First-principles data

RPBE predicts that ordered HfTa1.5Nb0.5C3 (Cm, #8) has an average DOS within approximately ±0.4 eV of the Fermi level of 0.298 states/eV per atom.